First-principles data

## titanium trialuminide (TiAl3) (Pmmm)
WC results
density of states within about 0.2 eV of the Fermi level: 0.545 states/eV per atom